a-Si₃N₄ (F: 4.3 nm⁻², NH: 4.3 nm⁻²), reaction Mo(CO)6 → Mo(CO)5* + CO, 1.16 nm² cell, gas at 10 Pa / transition-state theory on r²SCAN+rVV10 (remark: this method missed its lab check on sticking probabilities; its edge-sharing tetrahedra may be unusually reactive; one patch of a glass that a learned potential made; the slab has a lower form) / Arrhenius activation energy Ea with the adsorbed state as initial state, T = 250 °C 1.34 eV / lg(A/s⁻¹) for the forward reaction of the adsorbed reactant, T = 250 °C 13.1 / log10(k/s⁻¹) from the adsorbed state at 250 °C 0.3 / log10 kr (reverse reaction, kr in s⁻¹) at 250 °C 6.0 / log10 of the reaction probability at 250 °C -11.9
SiOCH model surface of methylated a-SiO₂ (2.8 Si-CH₃/nm², 1.4 OH/nm²), reaction O-H* + butanal → O-(butanal·H)*, 1.45 nm² cell, gas at 10 Pa / transition-state theory on rev-vdW-DF2//r²SCAN+rVV10 (remark: this method missed its lab check on sticking probabilities; one patch of a glass that a learned potential made; the slab may have a lower form) / Arrhenius activation energy Ea with the adsorbed state as initial state, T = 250 °C 1.60 eV / log10(k/s⁻¹) from the adsorbed state at 250 °C -3.2 / log10 kr (reverse reaction, kr in s⁻¹) at 250 °C -0.8 / log10 of the site-normalized forward reaction rate in s⁻¹ at 250 °C, treating the reaction as irreversible -9.6